According to r2SCAN ΔSCF on r2SCAN+rVV10 geometries, a surface Al atom (bonded to 5 O, and to F of the adsorbate; 1.3 Å below the adsorbate-free surface's top heavy atom) beside reacted PF5 (split into F4HOP (with OH from the slab, with no bond to the surface) and F (on Al)) on hydroxylated α-Al2O3 (0001) facet with bridge-bonded OH at a surface concentration of 15.3/nm² (coverage 0.73 per nm²) (remark: its lab check passed, but had no case like this; other products may be lower) has an Al 2p3/2 chemical shift referenced to the substrate's own Al 2p3/2 line of 0.53 eV, a ΔBE_initial(Al 2p3/2) vs. substrate peak of 0.31 eV and a screening component of the substrate-referenced aluminum 2p3/2 binding-energy shift of 0.22 eV.